| crystal | symmetry | system | functional | electron affinity [eV] |
|---|---|---|---|---|
| PbCdSSe | R3m, rhombohedral | (11-20) facet, d$_{slab}$ = 4.0 Å | PBE | 3.3 |